First-principles data

PBE run on orthorhombic W2CoB2 (tungsten cobalt boride) (space group Immm, #71), (100) surface plane, slab thickness = 7.9 Å finished: work function = 4.7 eV
LDA run on IrSi2 (space group Fm-3m), (111) surface, 16.4 Å film finished: work function = 5.2 eV
PBE run on ScP (space group P63/mmc), (11-20) surface, 9.2 Å film finished: work function = 3.9 eV
LDA run on BiVN2F2 (space group Cmmm), (010) surface, 15.1 Å film finished: work function = 5.0 eV
PBEsol run on hexagonal HfSi (hafnium silicide) (space group P6_3/mmc, #194), (10-10) surface plane, slab thickness = 9.6 Å finished: work function = 4.5 eV
PBE run on triclinic HfWO4 (hafnium tungsten oxide) (space group P-1, #2), (100) surface plane, slab thickness = 15.0 Å finished: work function = 3.5 eV
LDA run on monoclinic CoGe (space group C2/m), (100) surface, 11.4 Å film finished: work function = 4.3 eV
PBE run on orthorhombic ordered W0.5Mo0.5O3 (space group Amm2, #38), sheet, 2-layer slab (remark: doubtful) finished: work function = 8.0 eV
LDA run on (110)-oriented tetragonal intermetallic CoAgAl2 surface (space group P4/mmm, #123), slab thickness = 6.0 Å (remark: doubtful) finished: work function = 5.0 eV
r2SCAN run on (100)-oriented C11b NbSi2 surface, slab thickness = 8.2 Å finished: work function = 4.5 eV; vs lab value: NbSi2 (P6222): work function 4.34 eV
PBE+D3(BJ) run on CdI2-type PtSe2, sheet, 5-layer slab finished: work function = 4.8 eV
MS2 run on HfSTe, vanadium substituting for Hf in a sheet, with 25% vanadium and +2% equibiaxial strain in the sheet plane (remark: doubtful) finished: work function = 5.5 eV